Simulation summary

With RPBE ΔSCF on r²SCAN+rVV10 geometries, we obtain for a C atom (bonded to H, N and C) of intact adsorbed pyridine on bare (010) surface of NiSi (space group Pnma, b < a and b < c) (surface concentration Γ = 0.89 nm⁻²) (remark: its lab check passed, but had no case like this; the thin slab distorts; the surface is metastable, as it has a lower form) a C 1s binding energy (referenced to the Fermi level, calibrated to one measured line) of 284.96 eV.

Calculations on Al substituting for Ru at the coincidence interface of RuAl(110) with N-terminated TiN(111) (antisite coverage of 1 per 1.64 nm², lattice matching 13:21 (surface cells), θ = 11.3°, ε(TiN) = 1.7%, -1.2%) with RPBE (remark: not checked against measurements; an idealized interface, with no sites tried inside the TiN) yield a solute binding energy at the most stable site relative to a substitutional site in bulk RuAl, negative if bound of -1.28 eV.